{"formula": "Ag2CuSnS4", "sg": "I-4", "case": "bismuth on the tin site, 1 in 4", "xc": "AM05", "remark": "doubtful: it includes the strain energy of another functional's geometry", "substitution energy [eV]": 1.02}
{"formula": "Cr2Pd2C (10-11) surface", "sg": "R-3m", "case": "4.8 Å film", "xc": "r2SCAN", "remark": "doubtful: the reference from which the result counts may be unsound", "surface energy [J/m²]": 1.52}
{"formula": "HfTi3Nb2N6", "sg": "P4/mmm", "xc": "r2SCAN+SOC", "density of states within about 0.4 eV of the Fermi level [states/eV per atom]": 0.406}
{"formula": "NbV3O10", "sg": "Pm", "xc": "r2SCAN+D3(BJ)", "calculated band gap [eV]": 1.76}
{"formula": "MgYCuP2", "sg": "P3m1", "case": "(11-20) surface, 12.0 Å film", "xc": "PBEsol", "surface energy [J/m²]": 1.15}
{"formula": "Ti2VMo2", "case": "(0001) slab, about 14 Å thick (on the ordered crystal's own axes)", "xc": "HSE06", "work function [eV]": 3.45}
{"formula": "TiNbGaC", "sg": "P6_3mc", "case": "neutral titanium on the niobium site, 32-atom cell, from the pure elements", "xc": "HSE06", "remark": "doubtful: it includes the strain energy of another functional's geometry", "formation energy [eV]": -0.33}
{"formula": "As", "sg": "C2/m", "xc": "PBEsol+D3(BJ)", "calculated band gap [eV]": 0.00, "observed": "As (grey amorphous): band gap = 1.2 eV (300 K)"}
{"formula": "BaGaBO3F2", "sg": "P63/m", "case": "Cd substituting for Ga, 1 in 6", "xc": "HSE06", "calculated widest gap near the Fermi level [eV]": 5.766, "calculated gap between filled and empty levels [eV]": 0.000, "net spin moment of the cell [μB]": 1, "largest spin moment on one atom [μB]": 0.205}
{"formula": "IrCu8", "sg": "I4/mmm", "case": "neutral iridium on the copper site (next to 11 Cu and 1 Ir), 27-atom cell", "xc": "vdW-DF2", "density of states within about 0.4 eV of the Fermi level [states/eV per atom]": 0.542}
{"formula": "Ti3Pd3Ge2Si", "case": "(10-10) slab, about 11 Å thick (on the ordered crystal's own axes), with Pt for the outermost Ge", "xc": "HSE06", "density of states within about 0.2 eV of the Fermi level [states/eV per atom]": 0.383, "spin polarisation near the Fermi level [%]": 34.06, "largest spin moment on one atom [μB]": 1.006}
{"formula": "Cr5Mn", "case": "(100) film, about 13 Å thick ({100} on the underlying cubic axes), with Mo for the outermost Cr", "xc": "LDA", "work function [eV]": 5.05}
{"formula": "Sr2Pt3AuSi4", "sg": "P-4m2", "case": "mercury on the gold site, 1 in 4", "xc": "PET-OMAD-S (machine-learned potential)", "substitution energy [eV]": 0.77}
{"formula": "RbK2NbO4 (100) surface", "sg": "I-42m", "case": "11.8 Å film", "xc": "HISS", "ionization potential [eV]": 6.58}
{"formula": "Ag3VTe4", "sg": "Pmn2_1", "case": "molybdenum on the vanadium site, 1 in 4", "xc": "PBEsol", "substitution energy [eV]": 1.14}
{"formula": "Zr2PtSi2Ge", "case": "(100) slab, about 8 Å thick (on the ordered crystal's own axes)", "xc": "PBEsol", "density of states within about 0.2 eV of the Fermi level [states/eV per atom]": 0.562}
{"formula": "Sn2Te3", "sg": "R-3m", "case": "bromine on the tellurium site (3-fold site), 1 in 21", "xc": "optB88-vdW", "remark": "doubtful: it includes the strain energy of another functional's geometry", "substitution energy [eV]": -1.11}
{"formula": "TaIr", "sg": "Pmma", "case": "Ti substituting for Ir (site 1 of 2), 1 in 12", "xc": "PBEsol", "density of states within about 0.4 eV of the Fermi level [states/eV per atom]": 0.792}
{"formula": "Nb2Co3Sn (10-10) surface", "sg": "P6_3/mmc", "case": "8.6 Å film", "xc": "r2SCAN", "mean distance to the nearest neighbour [Å]": 2.375, "distance between the film's outermost nuclei [Å]": 7.355, "shortest distance between two atoms [Å]": 2.093}
{"formula": "Hf2Ti4SiGeO16", "sg": "Immm", "xc": "HSE06", "onset of strong absorption (10 per μm) [eV]": 4.535, "reflectance at 589 nm [%]": 14.92, "refractive index at 589 nm": 2.259, "extinction coefficient at 589 nm": 0.000, "refractive index at 193 nm": 1.926, "extinction coefficient at 193 nm": 0.866}
{"formula": "AgInSn (110) surface", "sg": "F-43m", "case": "7.0 Å film", "xc": "r2SCAN", "work function [eV]": 4.28}
{"formula": "Zr3Rh2PdAl3", "sg": "P31m", "case": "platinum on the rhodium site, 1 in 6", "xc": "r2SCAN", "density of states within about 0.4 eV of the Fermi level [states/eV per atom]": 0.432}
{"formula": "chalcopyrite MgSiP2", "case": "rhenium on the magnesium site, 10% Re", "xc": "r2SCAN", "lattice constant a [Å]": 5.648, "lattice constant c [Å]": 10.37, "mean distance from the doped site to its 4 nearest neighbours [Å]": 2.321, "change in volume per atom [%]": -0.912}
{"formula": "ScAg8", "sg": "I4/mmm", "case": "neutral vacancy on the silver sublattice (next to 11 Ag and 1 Sc), 27-atom cell", "xc": "r2SCAN", "mean outward shift of the defect site's first shell of neighbours [Å]": -0.030, "largest shift of a host atom [Å]": 0.140}